Calculated properties

compound & space group & system & theory & remark & result \\
\hline
wurtzite GaN & - & manganese–sulfur complex (Mn$_{\mathrm{Ga}}$–S$_{\mathrm{N}}$), charge +1, spin 2, about Cs symmetry, nucleus: N with 4 Ga at 1.96 to 1.98 Å, 2.75 Å from the atom with the most spin & r²SCAN on HSE06 geometries & - & C$_Q$(¹⁴N) 0.22 MHz; spin-up minus spin-down electron count in the atom's Voronoi cell 0.026 electrons \\
α-cristobalite SiO$_2$(101) surface with 4.9 single silanol groups per nm² & - & band of the torsion of OH bonded to Si (mixed with the bend of OH bonded to Si; the higher in wavenumber of 2 such; one mode per cell) at the reacting site after the step Hf-O-H* + SiH(NMe2)3 → Hf-O-SiH(NMe2)2* + HNMe2 (earlier: HfCl4 binds at O-H and loses Cl as HCl, then H2O replaces the grafted group's Cl with OH, releasing HCl (three times)), 1.6 nm² per periodic cell & rev-vdW-DF2 & not checked against measurements; the product may have lower forms & surface-normal component of the infrared intensity per cell 29 km/mol \\
amorphous indium gallium zinc oxide with an atomic ratio of In:Ga:Zn = 10:1:1 & - & O atom (bonded to 4 In at 2.17 to 2.23 Å), quenched sample no. 7, free of defects & DFT-r2SCAN & such values missed their lab check; a learned potential made the glass & ¹⁷O QCC (C_Q) 2.45 MHz; η (EFG) 0.72 \\
Ca/Hf co-doped BaTiO$_3$ perovskite (2 Ca replacing Ba and 2 Hf replacing Ti per 8 f.u.) & - & one SQS configuration, stress-free cell, SG Cm, axes ordered a ≤ b ≤ c (pseudocubic), single domain, 0 K, fixed strain & DFT (LDA) & the same calculation in r2SCAN+rVV10 missed its lab check; functionals disagree over twofold along one direction; the cell is polar, so this may be a frozen ferroelectric's response & orientationally averaged static dielectric constant 101; ε$_s$ along a 139; b-axis static k value 139; zero-frequency relative permittivity for E ∥ c 26.8 \\
reaction TiCpCl3* → TiCpCl2* + Cl* on Si-terminated C54-TiSi2(111) precovered with 7.3 CH3 per nm² & - & slab cell with a surface area of 1.36 nm² & RPBE//rev-vdW-DF2 & the surface itself rearranges; the layer rearranges into a lower form than its reference; the barrier may be too high, as the path starts above the reactants' lowest state; counts from the reactant's rearranged layer; the top may be too high, as its layer is in a higher form than the reactant's; may include a further rebuilding of the surface; the reactant is unbound in this method, so this means little & reaction barrier measured from the adsorbed reactant 2.10 eV \\
bare rutile TiO2(110) & - & ordered monolayer of the thiol C6HF5S (R-SH → RS* + H*, R = pentafluorophenyl, H* on a surface anion), 2.09 molecules per nm², 2 per cell & optB88-vdW on rev-vdW-DF2 geometries & not checked against measurements; sensitive to the slab's thickness & ΔE$_{rxn}$ per molecule (vs uncoated surface + gas, negative if favourable) -1.55 eV \\
hexagonal Ru & P6$_3$/mmc & pair of substitutional tantalum (replacing ruthenium) and interstitial oxygen atoms, 96-site cell, 1.94 Å separation, no common host neighbours, O with 3 Ru neighbours & DFT-r2SCAN & not checked against measurements & binding energy (positive for attraction) 0.602 eV \\
reaction H$_2$O + Si(OH)(GeH$_3$)$_2$(SiH$_3$) → Si(OH)$_2$(GeH$_3$)(SiH$_3$) + GeH$_4$ in aqueous solution & - & undissociated solutes at 1 mol L⁻¹ in pure water, no explicit solvent molecules & r²SCAN-D4/SMD//B3LYP-D4 & checked against only a few measurements & change in Gibbs energy on reaction at 25 °C -79.9 kJ mol⁻¹ \\
Si–N bond-breaking step in the wet etching of SiCN (modeled by the Si(CH$_3$)$_3$-NHSiH$_3$ cluster) by aqueous HO$_2$⁻ with retention of the etchant's O–O bond & - & 1 M etchant, +3 explicit H2O, direct reaction, no adduct formed & ωB97M-V/SMD//B3LYP-D4 & this method missed its lab check; ωB97M-V's Si-N barriers are far below those from measured etch rates & ΔG‡ at 25 °C (maximum rise in G from the reactants or any prior minimum) 81.7 kJ mol⁻¹; log10 of the per-bond transition state theory rate in s⁻¹ at 25 °C in 1 M etchant -1.5; Eyring log(k$_2$/M⁻¹ s⁻¹) per bond at 25 °C and infinite dilution -1.5 \\
V_O+2F defect near the interface of Al$_2$O$_3$ on In$_{0.5}$Ga$_{0.5}$As(001) with an As-terminated surface & - & in amorphous Al$_2$O$_3$, 1.0 Å from interface 1, where the upper (001) face of In$_{0.5}$Ga$_{0.5}$As, terminated by As, meets Al$_2$O$_3$ & DFT-r2SCAN & one site in one model; includes a wider rearrangement of the stack; not checked against measurements & E$_{pass}$ (vs. F$_2$ molecules, E$_F$ at In$_{0.5}$Ga$_{0.5}$As midgap, exothermic if negative) -9.74 eV; passivation reaction energy (negative if exothermic) from 2 HF, releasing H2 (Fermi level at mid-gap of In0.5Ga0.5As) -4.10 eV \\
an O vacancy with added OH near the interface of Si4O5N2 on Si(001) & - & 0.3 Å into the amorphous Si4O5N2 from interface 1 & HISS & one site in one model; shallow levels aren't counted; a lower structure may be missing; a nearby site is lower; a lower state of another sort isn't counted; its depth differs with its charge & q(E$_F$ = E$_{VBM}$), Si 1 e; thermodynamically stable charge state for E$_F$ at the Si CBM -1 e \\
amorphous Al2O3 with 7.2 OH per nm² & - & N atom (bonded to C and W; accepting an H bond from O) of intact adsorbed W(NtBu)2(NMe2)2, coverage 0.45 per nm² & r²SCAN on r²SCAN+rVV10 geometries & one small patch, and a learned potential made the glass; the surface is metastable, as it has a lower form; at best metastable, as a reacted form is lower & ground-state Bader charge of N -1.19 e; q$_{Bader}$(N) with the core hole (hole charge included) -1.10 e; Bader electron gain ΔN of the adsorbate in response to core ionization (overestimates the transferred charge) 0.14 \\
NH$_2$O⁻-mediated Si–O bond scission in the SiO$_2$ model cluster Si(OSiH$_3$)$_3$-OH in water & - & extra explicit waters: 3, etchant: 1 M, mechanism: associative & r²SCAN-D4/SMD//B3LYP-D4 & this method missed its lab check & G$_{rel}$ of the reactant complex (RC) at 25 °C, with the infinitely separated reactants set to zero -30.0 kJ mol⁻¹; first transition-state free energy with respect to infinitely separated reactants (silicon–oxygen bond formation and hydrogen transfer, 25 °C) 10.2 kJ mol⁻¹; Gibbs energy of the addition intermediate at 25 °C measured from the isolated reactants -7.1 kJ mol⁻¹; G(TS2) − G(separated reactants) for the Si–O bond-breaking step at 25 °C 57.0 kJ mol⁻¹; G$_{rel}$ of the product complex (25 °C, reference: infinitely separated reactants) 37.5 kJ mol⁻¹ \\
amorphous ternary oxide containing gallium and zinc in a mole ratio of 2 to 1 & - & H atom (of a hydroxyl; nearest O at 0.966 and 2.19 Å; its O has Ga at 1.99 Å (which has 5 O), Ga at 2.01 Å (5 O)) at interstitial H (charge -1; as a hydroxyl; nearest metals Ga at 2.5 Å, Ga at 2.5 Å, Ga at 2.6 Å, Ga at 3.0 Å and Ga at 3.1 Å) & LAK on r²SCAN geometries & such values missed their lab check, which had only other elements; a learned potential made the glass; metals trap two of the electrons; includes a lasting rearrangement of the glass & ²H C_Q 0.295 MHz; η (EFG) 0.01 \\
first activated complex formed when an aqueous OH⁻ ion breaks the silicon–oxygen bond of the SiO$_2$ model compound Si(OSiH$_3$)(OH)$_2$-OSiH$_3$ & - & 4 further explicit waters, etchant at 1 mol/L, associative path; at this point: Si-O forms and H transfer & ωB97M-V/SMD//B3LYP-D4 & - & Wiberg index of the scissile Si–O bond to the leaving group 0.70; intrinsic atomic orbital partial charge on the central silicon atom 1.88 e; leaving O atom charge (IAO) -1.01 e; Wiberg bond order (WBO) of the forming silicon–oxygen bond 0.21 \\
initially bare Si(100), with buckled dimers (p(2×2)), after adding 13.5 F per nm² & - & one impact of a neutral 75 eV Ar atom, incident along the normal, aimed at a point 0.1 Å from the highest Si atom, on a line that passes 1.30 Å from F 0.8 Å above the top and 1.50 Å from F 0.6 Å above the top, slab at 0 K & RPBE molecular dynamics & not checked against measurements; one trajectory, not a mean & outgoing kinetic energy of the scattered argon projectile 1.50 eV; percentage of initial kinetic energy retained by the reflected argon 2.0 % \\
OH-terminated 4H-SiC(0001), one OH per outermost Si atom & - & ordered monolayer of the aminosilane C10H16F9NSi (O-H* + R-SiMe2(NMe2) → O-SiMe2R* + HNMe2, R = 1H,1H,2H,2H-perfluorohexyl), packing density 2.04 molecules/nm², 1 per supercell & r²SCAN+rVV10 on rev-vdW-DF2 geometries & not checked against measurements; on the hexagonally stacked one of this polytype's two terraces & ΔE$_{rxn}$ per molecule (vs uncoated surface + gas, negative if favourable) -0.88 eV \\
bond-breaking step that turns adsorbed RuCl(CO) into adsorbed Ru(CO) plus chlorine adatom on Al/Ru-terminated RuAl(110) & - & - & harmonic transition-state theory on r²SCAN+rVV10//rev-vdW-DF2 & the same calculation in rev-vdW-DF2 missed its lab check on barriers; the slab's lower magnetic state isn't used & log10 of the rate constant of the forward reaction in s⁻¹ at 200 °C 6.5; log10 of the rate constant of the forward reaction in s⁻¹ at 300 °C 7.7; log10 of the rate constant of the forward reaction in s⁻¹ at 400 °C 8.5; log10 of the reverse rate constant in s⁻¹ at 300 °C, per site at unit coverages 11.7 \\
amorphous ternary oxide containing indium and zinc in a mole ratio of 1 to 2 & - & 48 Zn atoms, quenched sample no. 4, free of defects & HSE06 on r²SCAN geometries & such values missed their lab check; a learned potential made the glass & absolute zinc-67 quadrupolar coupling C_Q averaged over all zinc atoms 21.0 MHz; mean abs(C_Q) of ⁶⁷Zn (38 sites, Zn–O CN = 4) 19.8 MHz; mean abs(C_Q) of ⁶⁷Zn (8 sites, Zn–O CN = 5) 19.6 MHz \\
amorphous ternary oxide containing gallium and zinc in a mole ratio of 1 to 2 & - & O atom (bonded to 2 Ga and 1 Zn; to 1 Ga and 2 Zn without the defect; 2.63 Å from the defect) at an O vacancy holding one H (charge -1; as H on metal; the missing O was bonded to 1 Ga and 2 Zn; nearest metals Zn at 1.4 Å, Ga at 1.6 Å, Zn at 2.3 Å, Zn at 3.2 Å and Zn at 3.3 Å) & LAK on r²SCAN geometries & such values missed their lab check; a learned potential made the glass; metals trap two of the electrons, and in HSE06 such forms are almost never as stable as charge +1 & ¹⁷O QCC (C_Q) 4.14 MHz \\
the gas-phase silylation Rh(EtCp)(cod) + SiH4 → Rh(SiH3)(cod) + EtCpH & - & EtCpH: 1-ethylcyclopentadiene, cod: 1,5-cyclooctadiene & ωB97X-D3(BJ) & - & entropy of the singlet transition state for step 1 of 2 relative to the separated reactants at 298 K and 1 bar -132.7 J/(mol K); ZPE correction to the TS enthalpy relative to the isolated reactants (singlet surface, step 1 of 2) 5.1 kJ mol⁻¹ \\
substitutional S on the N site near the interface of SiO$_2$ on the polar faces of GaN & - & at a depth of 3.9 Å in GaN, measured from interface 1 between its Ga face (0001) and SiO$_2$ & DFT-HSE06 & one site in one model; one charge is only metastable; this method missed its lab check & ε(+1/-1) − E$_{VBM}$, GaN 3.39 eV \\
cubic La2O3 & Ia-3 & Cl on O's site & DFT-r2SCAN & this charge state isn't settled & shortest Cl–La separation, defect charge 0 2.71 Å; Δr(Cl) from the lattice site, q = 0 0.46 Å \\
interstitial O in amorphous In-Zn oxide (In:Zn = 5:1) & - & charge -1, with O bonded to In at 2.18 Å, In at 2.27 Å, Zn at 2.32 Å, In at 2.46 Å, In at 2.48 Å & DFT-r2SCAN & a learned potential made the glass & QTAIM charge of that O atom -1.04 e \\